Be5B12 (R3m), (10-11) surface by r²SCAN (remark: perhaps lowered by a distortion) -> surface energy 1.7 J/m^2
monoclinic Na2BeO2 (sodium beryllate) (P2_1/c, monoclinic), (101) facet by r²SCAN -> surface energy 0.8 J/m^2